DFT results

1. the reaction CH3N* → CH2N* + H* on Al/Cu-terminated θ-CuAl2(101): r2SCAN+rVV10//rev-vdW-DF2 (remark: not checked against measurements) reaction energy for separately adsorbed reactants and products 0.41 eV
2. cubic Y₂O₃, Zn_Y, Y site in a shell of 6 O, mean radius 2.28 Å, charge states 0 and -1 with net moments of 1 μB and 0 μB respectively: DD-r2SCAN (remark: the same atoms are lower as another defect; such values missed their lab check) E_em for electron capture at q = 0 (vertical, if radiative) 3.63 eV, vertical photoionization energy for electron emission from charge state -1 6.18 eV